formula  symmetry  case  method  remark  ⁶⁹Ga A-tensor eigenvalue of least magnitude [MHz]  intermediate-magnitude principal value of the ⁶⁹Ga hyperfine tensor [MHz]  largest-magnitude principal value of the ⁶⁹Ga hyperfine tensor [MHz]
beta-Ga<sub>2</sub>O<sub>3</sub>  -  substitutional manganese on the gallium site (MnGa), charge 0, spin 2, on the Ga site with 6 O at a mean 2.00 Å, about C1 symmetry, nucleus: Ga with 4 O at 1.83 to 1.87 Å, 3.31 Å from the atom with the most spin  HSE06  the isotropic part lacks core polarization  8.24  8.26  10.4
wurtzite GaN  -  substitutional sodium on the gallium site (NaGa), charge -1, spin 1/2, about Cs symmetry, nucleus: Ga with 4 N at 1.87 to 1.98 Å, 3.96 Å from the atom with the most spin, mean of 2 alike  HSE06  the isotropic part lacks core polarization  -4.19  -4.91  -4.98
InGaZnO<sub>4</sub>  No. 10  indium vacancy defect paired with substitutional aluminum on the zinc site (VIn–AlZn), Ga and Zn ordered in rows, charge -1, spin 1/2, on the In site with 6 O at a mean 2.19 Å, about Cs symmetry, nucleus: Ga with 5 O at 1.87 to 2.17 Å, 3.7 Å from the atom with the most spin, mean of 2 alike  HSE06  the isotropic part lacks core polarization  -2.09  -3.16  -3.26
cubic GaAs  -  hydrogen interstitial defect paired with an arsenic vacancy defect (H<sub>i</sub>–Vac<sub>As</sub>), charge -1, spin 1/2, about C1 symmetry, nucleus: Ga with 4 As at 2.45 to 2.46 Å, 4.13 Å from the atom with the most spin  HSE06  this charge is never the stable one; the isotropic part lacks core polarization  130  132  150
3C-GaP  -  phosphorus–gallium divacancy (VP–VGa), charge -1, spin 1/2, about Cs symmetry, nucleus: Ga with 3 P at 2.33 to 2.34 Å, with the most spin, mean of 2 alike  HSE06  this charge is never the stable one; the isotropic part lacks core polarization  204  205  338